- aqueous species Ca(C2H7O7P2)(H2O)5⁺, distorted pentagonal bipyramidal, singlet, ligand bound by 2 phosphoryl O, protonated at alcohol O and phosphoryl O ×3; ligand, in any protonation state: 1-hydroxyethane-1,1-diphosphonate: B3LYP-D4/C-PCM with no outer waters shortest Ca–phosphoryl O bond distance 2.365 Å, longest bond length from Ca to the ligand's phosphoryl O 2.382 Å, shortest Ca–O(aqua) bond length 2.409 Å, longest Ca–O(H2O) bond 2.459 Å